Simulation summary

Pd2BiTe (palladium bismuth telluride) [P-6m2] | MACE-MPA-0 (machine-learned potential) (remark: without LO-TO splitting) | highest zone-center phonon 143 cm⁻¹